crystal & symmetry & system & theory & remark & result \\
\hline
BaSnN₂ & P2₁2₁2₁ & - & r2SCAN+rVV10 & - & V/N 18 Å³ per atom \\
Pt₄Si & Cmmm & - & LDA & - & bulk modulus K 264 GPa \\
Mn₃FeZnAl₃ (110) surface & P4mm & - & r2SCAN & - & work function φ 4.4 eV \\
MnTi2O6 & Pbcn & - & r2SCAN+U & the magnetic order is undecided & magnetization M 0.3 Bohr magnetons per atom \\
CsAgHfSe₃ & P2₁/m & - & r2SCAN+rVV10 & - & crystallographic density Dx 6.47 g cm⁻³; formation energy ΔEcp relative to the most competing phases -17 meV/atom; E_coh 4.39 eV per atom \\
Ti₂In₂N & R3̄m & - & r2SCAN & - & modulus of elasticity in shear 56 GPa; Young's modulus E 145 GPa \\
CuMgBeInTe4 & I-4 & interstitial H & r2SCAN+rVV10, against HSE06's band edges & - & donor ionization energy 1.18 eV; acceptor ionisation energy (EA − EV) 0.72 eV; deepest defect energy level (above the VBM or below the CBM, whichever is closer) 0.72 eV; E_f(H_i⁺, EF = E_VBM) 1.16 eV \\
NiPd₂AlSi₂ & Pnma & - & r2SCAN & - & crystallographic density Dx 7.01 g cm⁻³; formation energy ΔEcp relative to the most competing phases 84 meV/atom; E_coh 4.86 eV per atom; DOS at EF 0.22 per eV per atom \\
GaVO4 & C2221 & - & r2SCAN+U & - & crystallographic density Dx 2.82 g cm⁻³; formation energy ΔEcp relative to the most competing phases 36 meV/atom \\
LiScHf₃Te₄Se₄ & P3m1 & - & r2SCAN+rVV10 & - & magnetization M 0.0 Bohr magnetons per atom \\
HoBeSi & I41md & - & r2SCAN & - & average energy of a set of vacancies 2.57 eV \\
ordered CdSn₀.₅Si₀.₅As₂ & I4̄ & - & r2SCAN+rVV10 & - & crystallographic density Dx 5.41 g cm⁻³; formation energy ΔEcp relative to the most competing phases 2 meV/atom; E_coh 3.08 eV per atom \\